{"compound": "δ-AuSn", "system": "J ∥ [-12-10] on (10-10), single crystal, Fuchs-Sondheimer-type diffuse surfaces with p = 0", "method": "r2SCAN + a Boltzmann size-effect model", "remark": "not checked against measurements; its bulk resistivity comes from a calculation that missed its lab check", "ρ(295 K) of a square wire, w = h = 5 nm [uOhm cm]": 33.7, "ρ(295 K) of a square wire, w = h = 10 nm [uOhm cm]": 22.0, "ρ(295 K) of a square wire, w = h = 20 nm [uOhm cm]": 16.2}